compound & functional & shortest interatomic distance to Ir at the top of the lowest hopping barrier [angstrom] & z_TS − z_top(clean) for the lowest-barrier hop [angstrom] & q_Bader(TS), lowest-barrier hop [e] & abs(μ_spin) on the adatom (Hirshfeld, easiest-hop saddle) [Bohr magnetons] \\
\hline
Re_1 on Ir(100) & r2SCAN+rVV10 & 2.29 & 1.79 & 0.45 & 1.74 \\